Task: estimate the r2SCAN result for a substitutional F impurity at the O site (FO) in monoclinic AgCu2O4 [C2/c] (1/16 substitution).
Answer: near-Fermi-level density of states (DOS, window half-width ≈ 0.4 eV) 0.407 states/eV per atom